| crystal | space group | functional | vib. free energy (50 K) [meV/atom] | vib. free energy (100 K) [meV/atom] | vib. free energy (200 K) [meV/atom] | vib. free energy (298 K) [meV/atom] | vib. free energy (600 K) [meV/atom] | vib. free energy (1000 K) [meV/atom] |
|---|---|---|---|---|---|---|---|---|
| SrIrIn2 | Cmcm | r2SCAN | 19 | 12 | -16 | -56 | -222 | -503 |
| Cd2OSe | I-42d | r2SCAN | 33 | 28 | 5 | -27 | -169 | -416 |
| Cu3NaF7 | C2/c | r2SCAN | 48 | 45 | 31 | 8 | -101 | -304 |
| CsCl-type TcTi | - | r2SCAN | 38 | 36 | 22 | -2 | -117 | -329 |